With PBE0-D4//rev-vdW-DF2, we obtain for OsOF5 (solid) (molecular crystal (Pna21, 4 f.u. per primitive cell)) (remark: the same calculation in rev-vdW-DF2 missed its lab check on differences between like compounds; melting and decomposition are ignored) a log10 of the vapor pressure in Pa at -125 °C of -1.8, a log10 of the vapor pressure in Pa at -75 °C of 2.3, a log10 of the vapor pressure in Pa at -25 °C of 4.7, a log10 of the vapor pressure in Pa at 25 °C of 6.2 and a T_sub(P_vap = 1 Torr) of 196 K.

With HSE, we obtain for Al on Zr's site next to Ga on Hf's site in HfZrO4 [Pc] (polar orthorhombic phase, Hf and Zr in alternate (001) planes, charge -1, spin 1/2, about C1 symmetry, nucleus: O with 2 Zr at 2.01 to 2.24 Å and 1 Hf at 2.13 Å, 2.63 Å from the atom with the most spin) (remark: this charge is never the stable one) a ¹⁷O HFC principal value A_ii (lowest in magnitude) of -2.08 MHz, a ¹⁷O HFC principal value A_ii (second largest in magnitude) of -2.34 MHz, a ¹⁷O A-tensor eigenvalue of largest magnitude of -31.5 MHz and a core correction A_1c to the ¹⁷O Fermi-contact hyperfine coupling of 8.08 MHz.